Computed values

Compound	Case	Method	Remark	Result
wurtzite AlN with Gd on 33.3% of the cation sites	(0001) film at -2% biaxial strain, one quasi-random Al32Gd16N48 cell, single domain	r2SCAN+rVV10	not checked against measurements	piezoelectric stress coefficient e33 1.31 C/m2; piezoelectric stress coefficient e31 -0.86 C/m2; piezoelectric stress coefficient e15 -0.68 C/m2; e31,eff of a substrate-clamped thin film -1.48 C/m2
hafnon (HfSiO₄)	H interstitial defect paired with a H interstitial defect, charge 0, atom: O with 1 Si at 1.62 Å and 2 Hf at 2.21 to 2.28 Å, 1.9 Å from the defect	HSE06 ΔSCF on r2SCAN geometries	such values missed their lab check	O 1s core-electron binding energy shift (ΔCEBE) relative to the pristine lattice -0.38 eV
H₂(ads) on I-precovered Rh(111) with an I areal density of 6.0 × 10^14 cm⁻²	slab area 1.01 × 10⁻¹⁴ cm² per cell	RPBE//rev-vdW-DF2	the same calculation in rev-vdW-DF2 missed its lab check on clean surfaces	adsorption energy, with more negative values meaning stronger binding 0.06 eV
elementary step Ta(CH₃O)₃(NH₂)* → Ta(CH₃OH)(CH₃O)₂(NH)* on the N termination of ε-TaN(101̄1)	-	RPBE//rev-vdW-DF2	this method puts whole depositions too far uphill	ΔE_rxn (species adsorbed separately) 0.62 eV